Calculated properties

Q: What does DFT (r2SCAN) give for the (010) surface of Mn2ZnN (space group Cmcm) (remark: on (010), O next to Zn, H to Mn and Zn)?
A: The barrier to splitting gaseous H2O in r2SCAN is 0.62 eV, the barrier to splitting adsorbed H2O in r2SCAN is 1.00 eV, the transition-state energy for splitting H2O in r2SCAN is 0.621 eV and the energy of H2O's fragments side by side in r2SCAN is -0.66 eV.

Q: What does G0W0 from r2SCAN give for ZnC4N2H14Br4 (space group P21/c, No. 14)?
A: The theoretical band gap by G0W0 is 5.43 eV.

Task: estimate the r2SCAN+rVV10 result for a (0001) slab of NiZr2Te4 (space group P-3m1, No. 164).
Answer: work function 5.23 eV

Q: What does DFT (r2SCAN) give for K2UOS3 (space group Pnma, No. 62)?
A: The net magnetic moment is 0.00 μB/atom.

Q: What does r2SCAN+rVV10 give for Ba3CdGa (space group Cmcm, No. 63) (remark: the magnetic order is undecided)?
A: The largest atomic moment is 0.07 μB, the magnetisation is 0.01 T and the size of the spin polarisation at Fermi level is 9 %.

Q: What does DFT (r2SCAN) give for a (10-17) slab of KZrS2 (space group R-3m, No. 166)?
A: The surface energy is 0.44 J/m2.

Q: What does DFT (r2SCAN) give for a (111) slab of Heusler Ni2TaAl (no spin)?
A: The surface energy is 2.31 J/m2.

Q: What does r2SCAN+rVV10, averaged at 300 K give for thortveitite-type cadmium pyroarsenate (space group C2/m, No. 12)?
A: The mean hole mass is 1.65 mₑ.

Q: What does DFT (r2SCAN) give for CaAl4 (space group I4/mmm)?
A: The mean energy of a set of vacancies is 0.71 eV.

Q: What does r2SCAN+rVV10 give for K3BiSe3 (space group P213)?
A: The formation energy is -1.13 eV/atom.

Task: estimate the DFT (r2SCAN) result for a (100) slab of Er3Zr2Sn4 (space group P21/c, No. 14).
Answer: work function 4.56 eV

Q: What does DFT (r2SCAN) give for hafnium monosilicide (space group Cmcm, No. 63)?
A: The density is 10.17 g/cm³, the energy above competing phases is -81 meV/atom, the cohesive energy is 6.37 eV/atom and the states at Fermi level is 0.22 per eV per atom.
Experimentally, HfSi (Pnma) has a density of 10.28 g/cm³ (X-ray).